Within PET-OMAD-S (machine-learned potential), TaNb2W3 [P4/mmm] is found to have a volume of 17 Å³/atom.

Within PET-MAD-S 1.6 (machine-learned potential), Rb₄ClBr₃ [No. 221] is found to have a volume of 40 Å³/atom.

Within PET-OMat-S (machine-learned potential), Al₂In₂AsSb₃ [No. 5] is found to have a volume of 31 Å³/atom.

RbMgAsBr3Cl3 [P1] was studied in PET-OMat-S (machine-learned potential), where its volume equals 33 Å³/atom.